DFT results

When the CoH(PF₃)₄* fragmentation step giving CoH(PF₃)₃* + PF₃* on a CoSi₂(110) slab with an Co/Si mixed termination is calculated with RPBE//rev-vdW-DF2 (remark: this method puts whole depositions too far uphill), the surface reaction energy ΔE, each adsorbate in its own cell is -1.46 eV.

We ran PBEsol + defect scattering theory on an added Ti atom in pentatitanium trisilicide (space group #193) (Si-site kick-out, with the displaced Si kept in the cell) (remark: not checked against measurements; only the initial slope, as a whole at.% may add far less; less reliable, as a host atom has left its site) and found that its orientationally averaged specific residual resistivity (dilute limit) is 116 μΩ cm per at.%.

When an In atom (bonded to 6 O; 2.54 Å from the defect) at interstitial H (charge +1; as a hydroxyl; nearest metals Ga at 2.3 Å, Ga at 2.5 Å, In at 2.5 Å, Ga at 2.6 Å and Ga at 3.0 Å) in amorphous In-Ga oxide (In:Ga = 1:5) is calculated with HSE06 on r2SCAN geometries (remark: such values missed their lab check, which had only other elements; a learned potential made the glass), the nuclear quadrupole interaction constant C_Q(¹¹⁵In) is 76 MHz.

We ran r2SCAN+rVV10 on GaMe3 adsorbed on InP(100)-(2×2), ending in P dimers with one H each (coverage 0.72 per nm², reacted: split into GaC2H6 (on P) and CH3 (on P), 1 Ga-C bond opened) (remark: not checked against measurements; other products may be lower) and found that its reactive adsorption energy from the gas (negative if exothermic) is -2.04 eV.

We ran optB88-vdW on rev-vdW-DF2 geometries on an ordered monolayer of the thiol C12H10S (R-SH → RS* + ½ H2, R = biphenyl-4-yl) on bare Rh(111) (4.02 molecules per nm², 2 per cell) (remark: not checked against measurements) and found that its average reaction energy per adsorbate (uncoated surface and gas as reference, negative = favourable) is -2.75 eV.

When Ge–Si bond cleavage in Ge(SiH₃)₂(OH)-SiH₃ (SiGe cluster model) by HF₂⁻ and NH₄⁺ in aqueous solution (direct mechanism with no adduct intermediate, 3 additional explicit waters, preformed etchant complex at 1 mol/L) is calculated with ωB97M-V/SMD//B3LYP-D4 (remark: this method missed its lab check; ωB97M-V's barriers for Ge and SiGe are far above those from measured etch rates), the overall free-energy barrier ΔG‡ (25 °C, largest climb from the reactants or any earlier minimum) is 154.7 kJ mol⁻¹ and the base-10 logarithm of the per-bond Eyring rate in s⁻¹ at 25 °C and a pre-associated etchant concentration of 1 mol L⁻¹ is -14.3.

When the recoil ejection of MoO from the surface of monolayer of MoS2, then modified (S replaced by O: 0.7 per nm²) (kick along the outward normal to the group MoO as a whole with ligands that it shared with its neighbours, which has 5 Mo-S and 2 O-Mo bonds to the surface and whose Mo lies 1.63 Å below the highest atom, 1.40 nm² cell at 0 K, one trajectory after a recoil of 19.47 eV) is calculated with r2SCAN molecular dynamics, the largest displacement of any substrate atom when the MoO fragment breaks free of the surface is 2.32 Å.

We ran r2SCAN+rVV10 on Sr-doped antipolar orthorhombic Pbca ZrO₂ with 6.25% Sr on the cation sites and 3.12% charge-compensating O vacancies on the O sites (film constrained in plane to the (111) net of the polar phase, biaxially strained by +2%, own lowest-energy orientation, alloy modeled by one Zr₃₀Sr₂O₆₂ SQS) and found that its average Bader charge per Sr atom is 1.61 e, its average Bader charge per Zr atom is 2.68 e and its average Bader charge per O atom is -1.35 e.

When WBr₅* → WBr₄* + Br* on tetragonal WSi₂(112), Si-terminated, 3.2 N(CH₃)₂ nm⁻² precoverage (1.24 nm² surface supercell) is calculated with optB88-vdW//rev-vdW-DF2 (remark: the same calculation in rev-vdW-DF2 missed its lab check on clean surfaces' barriers; the barrier may be too high, as the path starts above the reactants' lowest state; the surface itself rearranges; the layer rearranges into a higher form than its reference, and a lower one may exist), the forward activation barrier from the adsorbed reactant is 0.50 eV, the transition-state energy referenced to the vapour-phase reactant is -1.22 eV and the ΔE_TS relative to the clean surface (gas-phase reference for both) is 2.07 eV.

We ran r2SCAN on HSE06 geometries on a Pd_Zr center in monoclinic zirconia (space group #14) (charge -3, spin 1/2, about C1 symmetry, nucleus: Zr with 7 O at 2.06 to 2.32 Å, 2.93 Å from the atom with the most spin) and found that its Voronoi spin population of the atom is -0.005 electrons.

We ran HSE06 on Ga on Hf's site near the interface of amorphous HfO2 on amorphous InGaZn4O7 (1.2 Å into the amorphous HfO2 from interface 2, at a site bonded to 6 O) (remark: one site in one model; a metastable level; involves a charge at which the stack's own anions bond to each other; this method missed its lab check; includes rebonding) and found that its offset ΔQ of the potential energy minima in the configuration coordinate diagram, +1/0 is 9.0 amu^½ Å.

When the transition-state structure for Cl diffusing into NbSi₂(101̄2) (Si termination) (1.0 chlorine atoms nm⁻², on the path linking the energetically preferred surface and subsurface (to 2.15 Å depth) positions) is calculated with rev-vdW-DF2 (remark: rough, as the saddle is mainly a motion of other atoms), the frequency ν of the softer of the two Cl vibrations perpendicular to the diffusion path, host held fixed is 184 cm⁻¹ and the Cl vibrational frequency (higher of two transverse modes, frozen lattice) is 300 cm⁻¹.

We ran RPBE//r2SCAN+rVV10 on a neutral P atom on As's site in clean InAs (110) (surface cell area 1.57 nm²) (remark: r2SCAN+rVV10 missed its lab check) and found that its E(top layer) − E(layer 6) is 0.21 eV, its subsurface segregation energy from layer 6 to layer 2, negative if favored is 0.00 eV, its segregation energy from the sixth atomic layer to the third atomic layer, negative if favourable is 0.03 eV and its E(layer 4) − E(layer 6) is 0.00 eV.

We ran r2SCAN on HSE06 geometries on Hf on Al's site next to interstitial H in wurtzite AlN (space group P63mc) (charge +1, spin 1/2, about Cs symmetry, nucleus: N with 4 Al at 1.89 to 1.90 Å, 2.29 Å from the atom with the most spin) (remark: this charge is never the stable one) and found that its ¹⁴N NQCC is -0.10 MHz and its Voronoi spin population of the atom is 0.068 electrons.

We ran r2SCAN on an In atom (bonded to 5 O; 3.98 Å from the defect) at interstitial H (charge -1; as H on metal; nearest metals In at 1.9 Å, Ga at 1.9 Å, Zn at 2.6 Å, Ga at 2.8 Å and Zn at 3.1 Å) in non-crystalline In–Ga–Zn oxide with [In]:[Ga]:[Zn] = 1:4:1 (remark: not checked against measurements; a learned potential made the glass; usually not the lowest form at this charge; includes a lasting rearrangement of the glass; without the cell's charged background, about 0.2 eV higher per unit of positive charge; with the core hole its sign may differ) and found that its ΔE_B(In 1s, initial state) with respect to the pristine-film In average is -0.41 eV and its initial-state indium 1s core-electron binding energy minus that of the same atom without the defect is 0.03 eV.

When bond cleavage in SiH₃SiH₂SiH₂* yielding SiH₂SiH₂* and SiH₃* on the Sc/Si-terminated (010) facet of ScSi (axes chosen so that c < a < b) is calculated with harmonic transition-state theory on rev-vdW-DF2 (remark: this method missed its lab check on barriers), the log10 of the backward rate constant in site⁻¹ s⁻¹ at 300 °C and unit coverages is 4.1.